r²SCAN run on In-Ga-O in the amorphous phase (In:Ga at. ratio 1:1), Ga atom (bonded to 5 O; 3.21 Å from the defect) at an O vacancy holding two H (charge +2; as one H on metal and a hydroxyl; the missing O was bonded to 1 In and 2 Ga; nearest metals In at 2.0 Å, Ga at 2.2 Å, Ga at 2.2 Å, Ga at 3.2 Å and In at 3.3 Å) (remark: not checked against measurements; a learned potential made the glass; the structure isn't a minimum in HSE06; without the cell's charged background, about 0.2 eV higher per unit of positive charge; with the core hole its sign may differ) finished: initial-state Ga 1s binding-energy shift (relative to its element's mean in the defect-free film) = -0.09 eV, initial-state Ga 1s binding-energy shift (relative to the same atom without the defect) = 0.06 eV
r²SCAN run on InGaZnO₄ in a low-density amorphous state at 5.53 g/cm³, Ga atom (bonded to 4 O; 2.50 Å from the defect) at interstitial H (charge -1; as a hydroxyl; nearest metals In at 2.5 Å, Ga at 2.5 Å, Ga at 2.6 Å, Zn at 2.6 Å and In at 3.1 Å) (remark: not checked against measurements; a learned potential made the glass; metals trap two of the electrons, and in HSE06 such forms are almost never as stable as charge +1; includes a lasting rearrangement of the glass; without the cell's charged background, about 0.2 eV higher per unit of positive charge; with the core hole its sign may differ) finished: initial-state Ga 1s binding-energy shift (relative to its element's mean in the defect-free film) = 0.22 eV, initial-state Ga 1s binding-energy shift (relative to the same atom without the defect) = 0.52 eV